First-principles data

crystal, space group, case, functional, work function Φ [eV]
monoclinic Ta2Mo2C3, C2/m, (101) surface, r2SCAN meta-GGA, 3.87
tetragonal YCu2Si2, I4/mmm, (103) surface, r2SCAN meta-GGA, 4.18